Simulation summary

crystal, system, functional, remark, result
C diffusion along the Σ11 (113)[1-10] symmetric tilt grain boundary in fcc Cu, -, DFT (PBEsol), the same calculation in r2SCAN missed its lab check, Em(C_i) along [1-10] 1.43 eV; Em(C_i) along [33-2] 1.49 eV
C diffusion in Ir (bulk), -, r2SCAN+rVV10, the same calculation in r2SCAN missed its lab check, diffusion barrier of interstitial C 1.61 eV
C diffusion along the coincidence interface of Rh(111) with TiN(001), "matched at 16:11 surface cells, rotated by 4.3°, TiN strained by 2.4% and -0.8%", r2SCAN meta-GGA, this method missed its lab check; an idealized interface, Em(C_i) along [-101] 1.31 eV; Em(C_i) along [1-21] 1.31 eV